Calculated properties

| Compound | Case | Functional | Remark | Highest recoil energy among the slab's copper atoms [eV] |
|---|---|---|---|---|
| bare Cu(111) surface | one impact of a neutral 5 eV O atom, normal incidence, impact parameters 0.71 Å and 1.90 Å to two topmost Cu atoms, T = 0 K | r2SCAN molecular dynamics | the total energy wasn't well conserved; one trajectory, not a mean | 2.91 |